{"compound": "Hf0.5Zr0.5O2 in the polar orthorhombic Pca2_1 structure with La replacing 12.5% and Ti replacing 6.25% of the cations, charge-balanced by vacancies on 3.12% of the O sites", "system": "σ = 0, Hf13Zr13La4Ti2O62 SQS (one configuration), homogeneous P reversal through Pbcm, O anions traversing the metal planes", "method": "HSE06 on r2SCAN+rVV10 geometries", "remark": "not checked against measurements; includes an atom's hop to another site", "switching barrier [meV per formula unit]": 200.0}
{"compound": "polar orthorhombic HfO2 (space group Pca2₁)", "system": "(011) thin film, +3% biaxial misfit strain, collective polarization reversal passing through the tetragonal structure", "method": "DFT (LDA)", "remark": "not checked against measurements; the tetragonal structure is distorted", "switching barrier [meV per formula unit]": 67.6, "spontaneous polarization (half the charge switched along c) [μC/cm²]": 49.1}
{"compound": "polar orthorhombic (Pca21) ZrO2 with Nd on 6.25% of the cation sites and compensating vacancies on 1.56% of the O sites", "system": "stress-free, one quasi-random Zr30Nd2O63 cell, uniform polarization reversal with oxygen crossing the cation planes, through Pbcm", "method": "r2SCAN+rVV10", "remark": "not checked against measurements", "switching barrier [meV per formula unit]": 125.1, "energy of the reversed state relative to the start, with the dopants left in place [meV per formula unit]": 4.3, "spontaneous polarization (half the charge switched along c) [μC/cm²]": 65.7}
{"compound": "wurtzite AlN doped with Hf (12.5% of cation sites), charge-compensated by cation vacancies (4.17% of cation sites)", "system": "zero stress, single Al40Hf6N48 SQS, homogeneous polarization switching via the nonpolar h-BN-like phase", "method": "DFT-PBEsol", "remark": "not checked against measurements", "switching barrier [meV per formula unit]": 108.6, "energy of the reversed state relative to the start, with the dopants left in place [meV per formula unit]": 3.7, "spontaneous polarization (half the charge switched along c) [μC/cm²]": 116.3}
{"compound": "wurtzite GaN alloyed with Sc at 16.7% of the cation sites", "system": "no applied stress, one quasirandom Ga40Sc8N48 supercell, lowest-energy route found for polarity inversion of 48 f.u., path unconstrained", "method": "DFT-PBEsol", "remark": "not checked against measurements", "switching barrier [meV per formula unit]": 96.2}
{"compound": "(B, Y)-codoped w-AlN with B on 12.5% and Y on 12.5% of cation sites", "system": "zero stress, single Al36B6Y6N48 SQS, homogeneous polarization switching via the nonpolar h-BN-like phase", "method": "HSE06 on r2SCAN+rVV10 geometries", "remark": "not checked against measurements", "switching barrier [meV per formula unit]": 275.5}
{"compound": "ZrO2 (polar orthorhombic, No. 29) doped with La and Ta on 12.5% and 12.5% of the cation sites respectively", "system": "zero stress, single Zr24La4Ta4O64 SQS cell, homogeneous polarization switching with polar and spacer layers interchanged", "method": "HSE06 on r2SCAN+rVV10 geometries", "remark": "not checked against measurements; the polar phase is strongly distorted", "switching barrier [meV per formula unit]": 16.0}
{"compound": "In-doped wurtzite AlN with In on 25% of cation sites, filling adjacent (0001) planes one after another", "system": "mechanically free, Al36In12N48 cell, homogeneous polarity inversion along the layered hexagonal pathway", "method": "DFT-PBEsol", "remark": "not checked against measurements", "switching barrier [meV per formula unit]": 347.1, "energy of the reversed state relative to the start, with the dopants left in place [meV per formula unit]": 0.3, "spontaneous polarization (half the charge switched along c) [μC/cm²]": 131.7}